C4 La4 O1 S3 in Cm, monoclinic
functional: PBEsol
remark: doubtful: the cell and its end members may not have kept one structure
LaCO–LaCS mixing energy (C2/m endmembers as reference): 53.29 meV atom⁻¹